DFT results

DFT-r2SCAN predicts that Pt2AuCu intermetallic [P4/mmm] has a formation energy of -0.03 eV atom⁻¹.